Computed values

PBEsol gives AlAuMn2 (Pmmm, no. 47) (under biaxial strain of -1.5% in the (001) plane) a total magnetic moment per atom of 1.45 μB per atom.